DFT results

rVV10 gives PdPtSn2S8 (palladium platinum tin sulfide) (space group P-1) (+1.2% biaxial strain in the (100) plane) a minimum optical phonon frequency ω_min at the Γ point (imaginary modes negative) of 69.63 cm^-1. r2SCAN predicts that fluorite-type PtSn2 has a minimum optical phonon frequency ω_min at the Γ point (imaginary modes negative) of 128.2 cm^-1. r2SCAN+D3(BJ) predicts that CdI2-type HfSe2 has a minimum optical phonon frequency ω_min at the Γ point (imaginary modes negative) of 105.8 cm^-1, a lattice thermal conductivity at 300 K, averaged over x, y and z of 8.800 W m-1 K-1, a lattice thermal conductivity perpendicular to the c axis at 300 K of 12.14 W m-1 K-1, a κ_L,c(300 K) of 2.119 W m-1 K-1 and an orientation-averaged phonon thermal conductivity at 300 K for isotopically pure material of 8.898 W m-1 K-1. MACE-MPA-0 (machine-learned potential) gives NaAlS2 (sodium aluminum sulfide) (space group I-4m2) a minimum optical phonon frequency ω_min at the Γ point (imaginary modes negative) of 83.29 cm^-1. PBEsol predicts that TiIrPtAu intermetallic (space group Pmmm) has a minimum optical phonon frequency ω_min at the Γ point (imaginary modes negative) of 94.25 cm^-1. WC predicts that ScTe (scandium telluride) (space group P63/mmc) (+1.6% biaxial strain in the (0001) plane) has a minimum optical phonon frequency ω_min at the Γ point (imaginary modes negative) of 74.90 cm^-1. r2SCAN gives Sn5S2Se3 (space group R-3m) a minimum optical phonon frequency ω_min at the Γ point (imaginary modes negative) of -65.16 cm^-1. MACE-MPA-0 (machine-learned potential) gives Mn8B3C (space group P422) a minimum optical phonon frequency ω_min at the Γ point (imaginary modes negative) of -271.6 cm^-1. PBEsol predicts that α-WSnO4 (+1.5% biaxial strain in the (001) plane, other dimensions held) has a minimum optical phonon frequency ω_min at the Γ point (imaginary modes negative) of 25.14 cm^-1. HSE06+D3 gives ZrS2Br2 (space group C2/m) (+1% biaxial strain in the (001) plane) a minimum optical phonon frequency ω_min at the Γ point (imaginary modes negative) of 55.92 cm^-1. PET-OMAD-S (machine-learned potential) predicts that Ag2CuAl intermetallic (space group Pmmm) has a minimum optical phonon frequency ω_min at the Γ point (imaginary modes negative) of 97.44 cm^-1. LDA predicts that CdSbP (space group C2) (+1% uniaxial strain along [100]) has a minimum optical phonon frequency ω_min at the Γ point (imaginary modes negative) of 46.55 cm^-1.